Computed values

According to r²SCAN + spin-orbit coupling, electrons in BaSr2Ti2O7 in I4/mmm has a Seebeck coefficient at 600 K and a carrier concentration of 1e+18 cm⁻³ of -616 μV K⁻¹, a Seebeck coefficient at 600 K and a carrier concentration of 1e+19 cm⁻³ of -418 μV K⁻¹, a Seebeck coefficient at 600 K and a carrier concentration of 1e+20 cm⁻³ of -223 μV K⁻¹ and a Seebeck coefficient at 600 K and a carrier concentration of 1e+21 cm⁻³ of -55 μV K⁻¹.
At the r²SCAN + spin-orbit coupling level, n-type carriers in SnF3 in Fm-3m shows a Seebeck coefficient at 600 K and a carrier concentration of 1e+18 cm⁻³ of -620 μV K⁻¹, a Seebeck coefficient at 600 K and a carrier concentration of 1e+19 cm⁻³ of -422 μV K⁻¹, a Seebeck coefficient at 600 K and a carrier concentration of 1e+20 cm⁻³ of -230 μV K⁻¹ and a Seebeck coefficient at 600 K and a carrier concentration of 1e+21 cm⁻³ of -79 μV K⁻¹.
At the r²SCAN + spin-orbit coupling level, n-type carriers in ZrSrTeO6 in P-31c shows a Seebeck coefficient at 600 K and a carrier concentration of 1e+18 cm⁻³ of -619 μV K⁻¹, a Seebeck coefficient at 600 K and a carrier concentration of 1e+19 cm⁻³ of -421 μV K⁻¹, a Seebeck coefficient at 600 K and a carrier concentration of 1e+20 cm⁻³ of -233 μV K⁻¹ and a Seebeck coefficient at 600 K and a carrier concentration of 1e+21 cm⁻³ of -72 μV K⁻¹.
According to HSE06 + spin-orbit coupling, holes in HgTe in F-43m has a Seebeck coefficient at 600 K and a carrier concentration of 1e+18 cm⁻³ of -44 μV K⁻¹, a Seebeck coefficient at 600 K and a carrier concentration of 1e+19 cm⁻³ of 75 μV K⁻¹, a Seebeck coefficient at 600 K and a carrier concentration of 1e+20 cm⁻³ of 136 μV K⁻¹ and a Seebeck coefficient at 600 K and a carrier concentration of 1e+21 cm⁻³ of 52 μV K⁻¹.
According to r²SCAN + spin-orbit coupling, n-type carriers in sodalite-type Al6Sr4O12S has a Seebeck coefficient at 600 K and a carrier concentration of 1e+18 cm⁻³ of -476 μV K⁻¹, a Seebeck coefficient at 600 K and a carrier concentration of 1e+19 cm⁻³ of -281 μV K⁻¹ and a Seebeck coefficient at 600 K and a carrier concentration of 1e+20 cm⁻³ of -112 μV K⁻¹.
According to r²SCAN + spin-orbit coupling, holes in bertrandite Be4Si2O9H2 has a Seebeck coefficient at 600 K and a carrier concentration of 1e+18 cm⁻³ of 796 μV K⁻¹, a Seebeck coefficient at 600 K and a carrier concentration of 1e+19 cm⁻³ of 598 μV K⁻¹, a Seebeck coefficient at 600 K and a carrier concentration of 1e+20 cm⁻³ of 399 μV K⁻¹ and a Seebeck coefficient at 600 K and a carrier concentration of 1e+21 cm⁻³ of 201 μV K⁻¹.
At the r²SCAN + spin-orbit coupling level, electrons in Pb(SeO3)2 in P21/c shows a Seebeck coefficient at 600 K and a carrier concentration of 1e+18 cm⁻³ of -623 μV K⁻¹, a Seebeck coefficient at 600 K and a carrier concentration of 1e+19 cm⁻³ of -426 μV K⁻¹, a Seebeck coefficient at 600 K and a carrier concentration of 1e+20 cm⁻³ of -234 μV K⁻¹ and a Seebeck coefficient at 600 K and a carrier concentration of 1e+21 cm⁻³ of -79 μV K⁻¹.
According to r²SCAN + spin-orbit coupling, holes in KBrF6 in R-3m has a Seebeck coefficient at 600 K and a carrier concentration of 1e+18 cm⁻³ of 791 μV K⁻¹, a Seebeck coefficient at 600 K and a carrier concentration of 1e+19 cm⁻³ of 593 μV K⁻¹, a Seebeck coefficient at 600 K and a carrier concentration of 1e+20 cm⁻³ of 395 μV K⁻¹ and a Seebeck coefficient at 600 K and a carrier concentration of 1e+21 cm⁻³ of 201 μV K⁻¹.
According to HSE06 + spin-orbit coupling, n-type carriers in SrAs2O6 in P-31m has a Seebeck coefficient at 600 K and a carrier concentration of 1e+18 cm⁻³ of -484 μV K⁻¹, a Seebeck coefficient at 600 K and a carrier concentration of 1e+19 cm⁻³ of -289 μV K⁻¹ and a Seebeck coefficient at 600 K and a carrier concentration of 1e+20 cm⁻³ of -118 μV K⁻¹.
At the HSE06 + spin-orbit coupling level, holes in tetragonal CsN3 in I4/mcm shows a Seebeck coefficient at 600 K and a carrier concentration of 1e+18 cm⁻³ of 868 μV K⁻¹, a Seebeck coefficient at 600 K and a carrier concentration of 1e+19 cm⁻³ of 669 μV K⁻¹, a Seebeck coefficient at 600 K and a carrier concentration of 1e+20 cm⁻³ of 471 μV K⁻¹ and a Seebeck coefficient at 600 K and a carrier concentration of 1e+21 cm⁻³ of 274 μV K⁻¹.
At the HSE06 + spin-orbit coupling level, n-type carriers in Ga3PTe3 in Cm shows a Seebeck coefficient at 600 K and a carrier concentration of 1e+18 cm⁻³ of -368 μV K⁻¹, a Seebeck coefficient at 600 K and a carrier concentration of 1e+19 cm⁻³ of -275 μV K⁻¹ and a Seebeck coefficient at 600 K and a carrier concentration of 1e+20 cm⁻³ of -144 μV K⁻¹.
At the r²SCAN + spin-orbit coupling level, n-type carriers in K5Te3 in I4/m (remark: The undoped crystal's own electrons and holes change the coefficient by 10 μV/K or more up to 10¹⁸ per cm³ at 300 K, up to 10¹⁹ at 600 K and up to 10²⁰ at 900 K, and the second set's often at heavier doping and lower temperature too. Those values hang on the gap, and on giving electrons and holes the same relaxation time. r2SCAN usually makes a gap too narrow. HSE06 gives these bands a gap of 0.75 eV) shows a Seebeck coefficient at 600 K and a carrier concentration of 1e+18 cm⁻³ of -302 μV K⁻¹, a Seebeck coefficient at 600 K and a carrier concentration of 1e+19 cm⁻³ of -289 μV K⁻¹ and a Seebeck coefficient at 600 K and a carrier concentration of 1e+20 cm⁻³ of -176 μV K⁻¹.